Crystal, Space group, Method, Result
GaCrWO6, P42nm, r2SCAN+U, Bader partial charge averaged over Ga sites 2.06 e; Bader partial charge averaged over Cr sites 1.93 e; Bader partial charge averaged over W sites 3.26 e; Bader partial charge averaged over O sites -1.21 e
CePd₂As₂, I4/mmm, r²SCAN, Bader partial charge averaged over Ce sites 1.60 e; Bader partial charge averaged over Pd sites -0.33 e; Bader partial charge averaged over As sites -0.47 e
C₆H₁₈N₄O₇S₂, P1̄, r2SCAN+rVV10, Bader partial charge averaged over C sites 0.21 e; Bader partial charge averaged over H sites 0.11 e; Bader partial charge averaged over O sites -1.03 e; Bader partial charge averaged over N sites -0.74 e; Bader partial charge averaged over S sites 3.50 e
BaIn₁₁Ga, C2/m, r²SCAN, Bader partial charge averaged over Ba sites 1.26 e; Bader partial charge averaged over In sites -0.09 e; Bader partial charge averaged over Ga sites -0.24 e
C₁₀H₂₀Cl₂CuN₄O₁₀, P1̄, r2SCAN+rVV10, Bader partial charge averaged over N sites -1.30 e; Bader partial charge averaged over H sites 0.42 e; Bader partial charge averaged over Cu sites 1.20 e; Bader partial charge averaged over C sites 0.85 e; Bader partial charge averaged over O sites -1.25 e; Bader partial charge averaged over Cl sites -0.19 e
Mg₆Ni₁₆Si₇, Fm3̄m, r²SCAN, Bader partial charge averaged over Mg sites 1.60 e; Bader partial charge averaged over Ni sites -0.63 e; Bader partial charge averaged over Si sites 0.08 e
SrNbNiAs₂, I4̄m2, r²SCAN, Bader partial charge averaged over Sr sites 1.45 e; Bader partial charge averaged over Nb sites 1.18 e; Bader partial charge averaged over Ni sites -0.18 e; Bader partial charge averaged over As sites -1.22 e
La2IrAg, P21/m, r²SCAN, Bader partial charge averaged over La sites 1.36 e; Bader partial charge averaged over Ir sites -1.76 e; Bader partial charge averaged over Ag sites -0.95 e
HgZr₂I₄, C2/m, r2SCAN+rVV10, Bader partial charge averaged over Hg sites -0.01 e; Bader partial charge averaged over Zr sites 1.25 e; Bader partial charge averaged over I sites -0.62 e
NiU2O6, P321, r2SCAN+U, Bader partial charge averaged over Ni sites 1.36 e; Bader partial charge averaged over U sites 2.89 e; Bader partial charge averaged over O sites -1.19 e
Cu3InS4, I-42m, r²SCAN, Bader partial charge averaged over Cu sites 0.62 e; Bader partial charge averaged over In sites 1.31 e; Bader partial charge averaged over S sites -0.79 e
Mg₃Ti₂TaN₆, C2/m, r²SCAN, Bader partial charge averaged over Mg sites 1.72 e; Bader partial charge averaged over Ti sites 2.00 e; Bader partial charge averaged over Ta sites 2.49 e; Bader partial charge averaged over N sites -1.94 e
In₅Te₃, Cmcm, r2SCAN+rVV10, Bader partial charge averaged over In sites 0.45 e; Bader partial charge averaged over Te sites -0.75 e
Y₁₀RuAg₃, P6₃/mmc, r²SCAN, Bader partial charge averaged over Ru sites -3.07 e; Bader partial charge averaged over Ag sites -2.04 e
ordered ZnTe₀.₅S₀.₅, P4̄m2, r²SCAN, Bader partial charge averaged over Zn sites 0.79 e; Bader partial charge averaged over Te sites -0.61 e; Bader partial charge averaged over S sites -0.96 e
Rb2Ni2PtSe4, Fmmm, r2SCAN+rVV10, Bader partial charge averaged over Rb sites 0.80 e; Bader partial charge averaged over Ni sites 0.35 e; Bader partial charge averaged over Pt sites -0.17 e; Bader partial charge averaged over Se sites -0.53 e